Simulation summary

compound; symmetry; system; functional; remark; result; observed
Bi2Ge3O9; P63/m, no. 176; C_{Ge}, site fraction 1/6; DFT-PBEsol; -; "theoretical widest gap near the Fermi level 2.824 eV; theoretical gap between filled and empty levels 2.824 eV"; -
CsClF2; C2/m, no. 12; -; PBE0; -; "theoretical widest gap near the Fermi level 6.356 eV; theoretical gap between filled and empty levels 6.356 eV"; -
Mg3CdSe4; P-43m; Sb substituting for Se, 1 in 16; DFT-HSE06; -; "theoretical widest gap near the Fermi level 1.012 eV; theoretical gap between filled and empty levels 0.913 eV; net spin moment of the cell 1 μB; largest spin moment on one atom 0.324 μB"; -
TiHf2N2O3; Amm2, no. 38; -; DFT-HSE06; -; "theoretical widest gap near the Fermi level 3.264 eV; theoretical gap between filled and empty levels 3.264 eV"; -
WNa5NO4; Cmc21, no. 36; Si_{N}, site fraction 1/4; DSH; doubtful: the run may have ended in a false, metastable or unconverged electronic or spin state; "theoretical widest gap near the Fermi level 1.866 eV; theoretical gap between filled and empty levels 0.000 eV; largest spin moment on one atom 0.300 μB"; -
CuYOSe; P4/nmm, no. 129; -; SCAN0; -; "theoretical widest gap near the Fermi level 3.467 eV; theoretical gap between filled and empty levels 3.467 eV"; optical gap = 2.58 eV (tetragonal, powder, direct, diffuse reflection)
Sn2MgO3; Pmmn, no. 59; V_{Sn}^0, cell size N_atoms = 24; rVV10; -; theoretical widest gap near the Fermi level 0.502 eV; -
V2OF4; P-1, no. 2; O_{i}^0, cell size N_atoms = 28; r2SCAN0; -; "theoretical widest gap near the Fermi level 3.151 eV; theoretical gap between filled and empty levels 3.151 eV; net spin moment of the cell 14 μB; largest spin moment on one atom 1.668 μB"; -
Ba3OS2; P-3m1; -; DFT-r2SCAN; -; "theoretical widest gap near the Fermi level 2.474 eV; theoretical gap between filled and empty levels 2.474 eV"; -
thortveitite (Sc2Si2O7); -; Fe_{Sc}, site fraction 1/8; DFT-r2SCAN; -; "theoretical widest gap near the Fermi level 2.346 eV; theoretical gap between filled and empty levels 2.346 eV"; -
SnPbSeTe; P2/m, no. 10; -; HISS; -; "theoretical widest gap near the Fermi level 0.226 eV; theoretical gap between filled and empty levels 0.226 eV"; -
monoclinic Ag2CO3; -; Ir_{Ag}, with 12.5% iridium; HLE17; -; "theoretical widest gap near the Fermi level 0.564 eV; theoretical gap between filled and empty levels 0.564 eV"; undoped Ag2CO3 (monoclinic, P21/m): band gap = 2.5 eV
Pt2Ti2GeSi; R3m, no. 160; V_{Ge}^0 (site 2 of 2), cell size N_atoms = 48; vdW-DF-cx; -; "theoretical widest gap near the Fermi level 0.216 eV; theoretical gap between filled and empty levels 0.000 eV"; -
Zn2Cd3Mg3O8; Amm2, no. 38; V_{Cd}^0 (site 1 of 2), cell size N_atoms = 32; DFT-PBEsol; -; "theoretical widest gap near the Fermi level 0.904 eV; theoretical gap between filled and empty levels 0.000 eV"; -
ZnCdMgSe3; P3m1, no. 156; V_{Se}^0 (next to 3 Cd and 1 Zn), cell size N_atoms = 48; DFT-HSE06; -; "theoretical widest gap near the Fermi level 1.928 eV; theoretical gap between filled and empty levels 1.928 eV"; -
KBr3; R-3m, no. 166; -; DD-RSH-CAM; -; "theoretical widest gap near the Fermi level 4.940 eV; theoretical gap between filled and empty levels 4.940 eV"; -
Ag3TaSSe3; R3m; -; DFT-HSE06; -; "theoretical widest gap near the Fermi level 2.469 eV; theoretical gap between filled and empty levels 2.469 eV"; -
SrSbAsO6; P312; -; DD-r2SCANH; -; "theoretical widest gap near the Fermi level 6.710 eV; theoretical gap between filled and empty levels 6.710 eV"; -
TiZrI4; -; substitutional vanadium impurity at the Zr site in a sheet, site fraction 1/6; DFT-HSE06; -; "theoretical widest gap near the Fermi level 0.929 eV; theoretical gap between filled and empty levels 0.929 eV; net spin moment of the cell 3 μB; largest spin moment on one atom 2.645 μB"; -
orthorhombic perovskite HfCaO3; -; N_{O} (next to 2 Ca and 2 Hf), site fraction 1/24; DFT-HSE06; -; "theoretical widest gap near the Fermi level 2.806 eV; theoretical gap between filled and empty levels 2.446 eV; net spin moment of the cell 1 μB; largest spin moment on one atom 0.712 μB"; -
Au4Ca2SO7; P1, no. 1; middle dopant–dopant configuration; HISS; -; "theoretical widest gap near the Fermi level 3.489 eV; theoretical gap between filled and empty levels 3.489 eV"; -
AgNCO; P21/m, no. 11; Se_{Ag}, site fraction 1/8; r2SCAN+rVV10; -; "theoretical widest gap near the Fermi level 2.332 eV; theoretical gap between filled and empty levels 0.153 eV"; -
Ba2CN2BrI; Cm, no. 8; V_{Br}^0, cell size N_atoms = 28; DFT-r2SCAN; -; "theoretical widest gap near the Fermi level 3.258 eV; theoretical gap between filled and empty levels 0.590 eV"; -
GeSi2; P21/m, no. 11; Si_{Ge}^0 (next to 4 Si), cell size N_atoms = 48; DFT-HSE06; -; "theoretical widest gap near the Fermi level 1.012 eV; theoretical gap between filled and empty levels 1.012 eV"; -